Nd5B4C4Se2S3 (space group Cmce) by r2SCAN+rVV10 → ρ 5.88 g/cm³, total density of states (TDOS) at E_F 0.073 per eV per atom
Al5AsP4 (space group Cmc2_1, no. 36), (010) slab by r2SCAN → E_surf 0.88 J/m^2
Nd3InB24 (space group Im-3m, no. 229) by r2SCAN → ρ 4.67 g/cm³, energy above the convex hull of competing phases 33 meV atom⁻¹, total density of states (TDOS) at E_F 0.08 per eV per atom
KBaScWO6 (space group F-43m, no. 216) by PBEsol → G 96 GPa, E 240 GPa
Cu3BS3 (space group Pnma, no. 62), (100) slab by r2SCAN+rVV10 → E_surf 0.59 J/m^2
Rh2GeSi (space group Pmc21) by r2SCAN → ρ 8.87 g/cm³, energy above the convex hull of competing phases 23 meV atom⁻¹, E_coh 5.54 eV per atom, total density of states (TDOS) at E_F 0.38 per eV per atom
ScMn6Sn7 (space group R3m, no. 160) by r2SCAN → ΔE_f -0.06 eV per atom
ScZrFeAl3 (space group R3m, no. 160), (21-31) slab by r2SCAN → E_surf 1.81 J/m^2